## Si (space group Fd3̄m), interstitial zirconium atom at the Frank partial dislocation bounding an extrinsic stacking fault, Burgers vector 1/3⟨111⟩, line along ⟨110⟩, fault plane (111), core structure: 5/7 ring, with every atom fourfold, one defect per 15.4 Å of line
DFT-r2SCAN results
shortest interatomic distance from Zr in the bulk crystal (charge state +1): 2.52 Å
q_Löwdin(Zr), bulk, defect charge +1: 0.15 e
Hirshfeld magnetic moment of Zr in the bulk in charge state +1: 0.88 μB